{"compound": "C16H12CoN6S2", "space_group": "C2/c", "method": "r2SCAN+rVV10", "field gradient Vzz (Co) [×10²¹ V/m²]": -11.4, "field gradient's asymmetry (Co)": 0.64, "quadrupole coupling size (Co) [MHz]": 115, "highest NQR line (Co) [MHz]": 23.7, "field gradient Vzz (S) [×10²¹ V/m²]": 21.2, "field gradient's asymmetry (S)": 0.14}